DFT results

F6 Pd1 Sn1 in R$\bar{3}$, #148, (01$\bar{1}$2) surface plane by DFT (r2SCAN) -> VBM depth below vacuum 8.57 eV
alpha-diiron trioxide in R$\bar{3}$c, #167 by r²SCANh -> heat of formation -1.83 eV/atom [experimental value: formation enthalpy -824.2 kJ/mol]
strontium disilicide (SrSi$_{2}$) in P6$_{3}$mc, #186 by r²SCAN+rVV10 -> net spin moment 0.00 Bohr magnetons per atom
C4 Mn5 V7 in P4/mmm, #123 by DFT (r2SCAN) -> shear modulus μ 119 GPa, E-modulus 285 GPa
strontium acetylide (SrC$_{2}$) in R$\bar{3}$m, #166 by hybrid DFT (HSE06) -> theoretical smallest valence-to-conduction band separation at the same k-point 0.35 eV
Li5Fe3O8 in C2/m by r²SCAN+U -> mass per unit volume 3.96 g/cm^3, energy above the lowest-energy combination of other phases 29 meV atom⁻¹
Mo1 O5 Se1 in P$\bar{1}$, #2 by r²SCAN+rVV10 -> V/N 14.4 Å3/atom
lanthanum yttriate (LaYO$_{3}$) in R$\bar{3}$, #148, (01$\bar{1}$2) surface plane by DFT (r2SCAN) -> VBM depth below vacuum 4.31 eV